* NaAgIn$_{2}$Te$_{4}$ (I$\bar{4}$, tetragonal), substitutional Cd impurity at the Ag site, 1 in 4: GGA-PBEsol calculated widest gap near the Fermi level 0.484 eV, calculated gap between filled and empty levels 0.000 eV
* ordered AlP$_{0.6}$Sb$_{0.4}$ (Imm2, orthorhombic), (100) slab, 8.1 Å film: HSE electron affinity 4.04 eV